Simulation summary

| Crystal | Case | Theory | Remark | Result |
|---|---|---|---|---|
| α-cristobalite SiO2(101) with 4.9 single silanols per nm² | reaction O-Co(C5H5)* + H2O → O-Co(OH)* + CpH (co-reactant's ligand exchange; following O-H* + CoCp2 → O-Co(C5H5)* + CpH; the grafted Co is bonded to one O and one OH of the surface), 1.63 nm² cell | rev-vdW-DF2//r2SCAN+rVV10 | not checked against measurements; its electronic state is in doubt; the reference surface isn't in its lowest form; the reference surface relaxed to a lower form | adsorption energy of the reactant before it reacts (negative values mean binding) -1.30 eV |
| Si(100) 2×1 with both atoms of every dimer bearing one H | etch step H2O2(g) → H2O (near the surface, with no covalent bond to it) + O (on the site's own Si and its neighbour Si), with the surface's Si-Si parted (the first reaction of H2O2 near the Si-Si back bond of (*O)(*Si)(*SiH)SiH; O inserted in one of its back bonds), 1.18 nm² surface cell | r2SCAN+rVV10 | not checked against measurements | ΔE_ads before reaction (negative if bound) -0.37 eV; reaction energy referenced to the separated reactants -5.82 eV |